formula & symmetry & theory & result \\
\hline
HoPtSi & Pnma, orthorhombic & r²SCAN & plasma frequency 4.18 eV; rms Fermi velocity 5.55 ×10⁵ m/s; resistivity times mean free path 16.5 ×10⁻¹⁶ Ω m²; lowest plasma frequency 3.46 eV; highest plasma frequency 5.13 eV; resistivity times mean free path along best axis 10.5 ×10⁻¹⁶ Ω m² \\
AgCuHgSe$_{4}$Si & I$\bar{4}$, tetragonal & r²SCAN & gap slope with pressure 40.8 meV/GPa; theoretical gap slope with log volume -2.45 eV; theoretical least direct gap slope with log volume -2.45 eV; hydrostatic bulk modulus 60.0 GPa \\
Cl$_{4}$Cs$_{2}$I$_{2}$W & I4/mmm, tetragonal & r2SCAN+U+rVV10 & hole mass (in the ab plane) 2.4 m_e; hole mass (along c) 4.3 m_e \\
AuMoPd & I4mm, tetragonal & r²SCAN & states at the Fermi level 0.66 per eV per atom \\